Simulation summary

With r2SCANh, we obtain for Sr2GaTaO6 [I4/m] a formation energy per atom of -3.06 eV/atom. With r2SCAN, we obtain for Sc3SiSe2 [Immm] a formation energy per atom of -1.54 eV/atom. With PBEsol, we obtain for TeY2 [No. 139] a formation energy per atom of -0.93 eV/atom. With HSE06, we obtain for pyrochlore Bi2Sn2O7 [Fd-3m] a formation energy per atom of -1.42 eV/atom. Calculations on Fe4Ni5 [No. 123] with r2SCAN yield a formation energy per atom of -0.11 eV/atom. Experimentally, Hg2WO4 (phase not stated) has a formation enthalpy of -958 kJ/mol (298 K). Calculations on Hg2WO4 (mercurous tungstate) [No. 15] with r2SCANh yield a formation energy per atom of -1.48 eV/atom. With r2SCAN, we obtain for Ca2Li2Sn3 [No. 63] a formation energy per atom of -0.56 eV/atom. With r2SCAN, we obtain for NSi3Ta5 [No. 193] a formation energy per atom of -0.74 eV/atom. Calculations on Ba5BiGa5 [No. 187] with r2SCAN yield a formation energy per atom of -0.67 eV/atom. Calculations on AsSb3Te3 [No. 166] with r2SCAN+rVV10 yield a formation energy per atom of -0.07 eV/atom. Calculations on Mg3WN4 [Pmn21] with r2SCAN yield a formation energy per atom of -1.08 eV/atom. With r2SCAN, we obtain for Cu2GaY3 [No. 63] a formation energy per atom of -0.38 eV/atom. Calculations on RhSc3Zn2 [No. 65] with r2SCAN yield a formation energy per atom of -0.62 eV/atom. With r2SCAN, we obtain for Ba2P2Se6 (barium hexaselenohypodiphosphate) [No. 14] a formation energy per atom of -1.21 eV/atom. Calculations on LuPt2B [P6222] with r2SCAN yield a formation energy per atom of -1.07 eV/atom. With r2SCAN+rVV10, we obtain for Ag2KNbSe4 [No. 40] a formation energy per atom of -0.73 eV/atom.